Calculated properties

| Compound | Case | Theory | Remark | Net spin on the atom (in its Voronoi cell) [electrons] |
|---|---|---|---|---|
| silicon | Au–C complex (Au<sub>Si</sub>–C<sub>i</sub>), charge -2, spin 1/2, about Cs symmetry, nucleus: Si with 1 C at 1.86 Å, 3 Si at 2.30 to 2.49 Å and 1 Au at 2.42 Å, 1.86 Å from the atom with the most spin | r2SCAN on HSE06 geometries | another electronic state than HSE06's | 0.008 |